DFT results

## short-circuited Co/wz-Al0.75Y0.25N/Co heterostructure with all layers (0001)-oriented, 8 cation planes thick, ordered alloy with zigzag chains of the rarer cation, hcp Co strained to fit the film, abrupt single-domain model, at the interface that the polarization points toward
r2SCAN+rVV10 results
remark: not checked against measurements
density of atomic contacts across the interface between film-side Y and electrode-side Co: 18.8 per nm²
shortest Y(film)–Co(electrode) distance: 2.67 angstrom
mean contact distance between the film's yttrium and the electrode's cobalt atoms: 3.29 angstrom